Crystal; Case; Method; Remark; Arrhenius activation energy Ea with the adsorbed state as initial state, T = 250 °C [eV]; Common logarithm of the forward reaction rate coefficient (per second, from the adsorbed state) at 250 °C; log10 of the rate constant of the reverse reaction in s⁻¹ at 250 °C; log10 γ (γ = reaction probability per collision) at 250 °C
amorphous SiO2 with 4.1 OH per nm²; "reaction O-H* + HfCp(NMe2)3 → O-Hf(C5H5)(NMe2)2* + HNMe2 (HfCp(NMe2)3 = (cyclopentadienyl)tris(dimethylamido)hafnium) at a full inhibitor layer of benzotriazole (bound by benzotriazole + OH* → C6H4N3* + H2O; 2.1 per nm²), less one molecule per cell,, 1.45 nm² cell, gas at 10 Pa"; transition-state theory on optB88-vdW//r2SCAN+rVV10; "not checked against measurements; from a constrained structure, not a true saddle; one patch of a glass that a learned potential made; the reference layer relaxed to a lower form; the slab has a lower form; with estimated vibrations"; 0.10; 9.3; 6.6; 0.0